DFT results

| compound | system | functional | remark | result |
|---|---|---|---|---|
| S vacancy decorated with 2 H atoms in the interfacial region of amorphous HfO2 on monolayer MoS2 | distance to interface 1 = 1.5 Å, in 1L-MoS2 | r2SCAN+rVV10 | one site in one model; the passivant doesn't stay bonded at the defect; its depth differs with its charge; not checked against measurements | binding energy (positive if bound) relative to 2 free H atoms (Fermi level at the VBM of monolayer MoS2) 8.58 eV; binding energy (positive if bound) relative to 2 free H atoms (Fermi level at mid-gap of monolayer MoS2) 6.85 eV |
| a regular Si-Si bond with added 2 H near the interface of SiO2 on relaxed Si0.25Ge0.75(001) | 0.7 Å into the Si0.25Ge0.75 from interface 2 | HSE06 | one site in one model; not checked against measurements | binding energy (positive if bound) relative to 2 free H atoms (charge 0 before and after) 4.57 eV; binding energy (positive if bound) relative to 2 free H atoms (Fermi level at the VBM of Si0.25Ge0.75) 4.57 eV; binding energy (positive if bound) relative to 2 free H atoms (Fermi level at mid-gap of Si0.25Ge0.75) 4.57 eV; binding energy (positive if bound) relative to 2 free H atoms (Fermi level at the CBM of Si0.25Ge0.75) 4.57 eV |